Computed values

AlN, vacancy-Zn pair (VN–ZnAl), spin-1/2 center with charge +1, near-Cs symmetry
functional: DD-PBE0 on HSE06 geometries
spin population summed over all Al atoms: 0.59 electrons
spin population summed over all N atoms: 0.28 electrons
spin population summed over all Zn atoms: 0.12 electrons

α-Al2O3, Zr-C pair (ZrAl–CAl), q = +1, S = 1/2, approximately C3 symmetry
functional: r2SCAN on HSE06 geometries
remark: this charge is never the stable one
spin population summed over all Al atoms: 0.04 electrons
spin population summed over all C atoms: 0.68 electrons
spin population summed over all O atoms: 0.27 electrons
spin population summed over all Zr atoms: 0.01 electrons